First-principles data

crystal & space group & system & theory & remark & result \\
\hline
MgPtBi(100) surface & F-43m & - & r2SCAN meta-GGA & - & surface energy 1.0 J m-2 \\
K$_2$Sn$_2$Se$_5$ & C2/c & - & HSE06 hybrid DFT & - & calculated min. direct gap 1.84 eV; calculated band gap including spin-orbit coupling 1.63 eV \\
WSe2 & P63/mmc & Cl on Se's site & the study of a defect in HSE06 (in r2SCAN+rVV10's lattice) & - & donor level below the CBM (HSE06) 0.29 eV; HSE06 ionization energy of the deepest defect level, measured from the nearer band edge 0.29 eV \\
Nb$_3$Se$_2$ & I4/mmm & scheme: MBD-FI, parts: layers & HSE06+TS & - & E$_{exf}$ (HSE06+TS) 72.7 meV Å⁻² \\
MgPdIn$_3$ & P2$_1$/c & - & r2SCAN+rVV10 & - & V/N 21 Å³/atom \\
Sr$_4$Au$_3$Zn(001) surface & Pmm2 & - & the study of adsorption in BEEF-vdW (on RPBE's structures) & - & BEEF-vdW ensemble standard deviation of the COOH adsorption energy 0.29 eV; BEEF-vdW error estimate for the adsorption energy of COOH relative to that of HCOO 0.10 eV; BEEF-vdW ensemble standard deviation of the HCOO adsorption energy 0.34 eV \\
NaTaN$_2$ & R-3m & - & r2SCAN+rVV10 & - & V/N 12 Å³/atom \\
GaSiTe & R-3m & - & r2SCAN+rVV10 & - & modulus of rigidity (G) 25 GPa; Young's modulus E 60 GPa \\
Tb2(CN2)3 & C2/m & - & r2SCAN meta-GGA & - & formation energy from the elements -0.9 eV atom⁻¹ \\
Mg$_2$CdSe$_3$ & Cc & neutral Se vacancy & r2SCAN meta-GGA & - & total magnetic moment change ΔM upon vacancy formation 0.00 μB \\
Mn4Ni15Pd & P4/mmm & - & r2SCAN meta-GGA & - & density 8.87 g/cc; ΔE vs. competing phases 27 meV/atom; cohesion energy 4.49 eV atom⁻¹; D(E$_F$) 0.57 per eV per atom \\
CaTa2O6 & Pm-3 & (100) surface & r2SCAN+rVV10 & the crystal distorts in a learned potential & E$_{vac}$ − E$_{CBM}$ (semilocal DFT) 4.12 eV; depth of the valence band maximum below the vacuum level in semilocal DFT 7.13 eV \\